Simulation summary

* V₂Ti₂GeSi (P4mm): LDA density of states within about 0.4 eV of the Fermi energy 0.602 states/eV per atom
* GaNiTa (P-6m2), (11-20) surface, t_film = 6.2 Å: optPBE-vdW (remark: doubtful: it includes the strain energy of another functional's geometry) γ_surf 2.13 J m-2
* FeMoV₆ (P4/mmm), neutral Fe-on-vanadium antisite defect (site 2 of 3), supercell size: 32 atoms, reference: pure elements: MACE-MPA-0 (machine-learned potential) defect formation energy -0.16 eV
* Al₂Mg₂S₂Se₃ (P-3m1): PET-OMat-S+D3(BJ) (machine-learned potential) minimum optical phonon frequency ω_min at the Γ point (imaginary modes negative) 38.99 cm-1
* AlHf₄C₃ (P6₃/mmc), neutral vacancy on the C sublattice (site 1 of 2), supercell size: 48 atoms, reference: pure elements: MACE-MPA-0 (machine-learned potential) defect formation energy 1.99 eV
* D022 InPd₃, Zr on the In site, substitution level 1/8: r²SCAN substitution energy E_sub -1.18 eV
* Al₄Si₂SeS (I-4): GGA-PBEsol volume 22.4 Å³ per atom
* CuAgCaSi₂ (I-4m2), (100) surface, t_film = 8.2 Å: PET-OMat-S (machine-learned potential) γ_surf 0.99 J m-2
* NiCoTe₄ (C2/m), (010) surface, t_film = 7.7 Å: AM05 density of states within about 0.2 eV of the Fermi energy 0.587 states/eV per atom
* Fe₃MnTe₄ (P-43m): HSE (remark: not the ground state) magnetization M 1.38 μ_B/atom
* BiAsSe₃ (R3m), ultrathin sheet, 1-layer slab: optB88-vdW ionization potential 6.03 eV
* K2NiF4-type Ca₂SiO₄, Ir on the Ca site, substitution level 1/10: HSE calculated maximum gap around the Fermi energy 3.344 eV, calculated E_gap (HOMO-LUMO) 3.344 eV, total spin magnetic moment of the cell 1 Bohr magnetons, largest atomic spin magnetic moment 0.836 Bohr magnetons
* rock-salt ZrN (Fm-3m), (110) surface, t_film = 9.7 Å: GGA-PBEsol γ_surf 2.84 J m-2
* BiTeSe4 (P-1), sheet, 2 layers: LDA (remark: doubtful: the cells may differ in a second way, such as a distortion that only some of them made, so their differences needn't come from the stated change) cleavage energy Ecl 0.34 J m-2
* Al5GaAsP5 (R3): GGA-PBEsol calculated Eg 1.66 eV
* PdTi₆Sb (Pm-3), Mg on the Ti site, with 16.7% magnesium: r²SCAN ⟨d⟩ from the doped site to its 14 NNs 3.008 angstrom, volume change per atom 2.893 %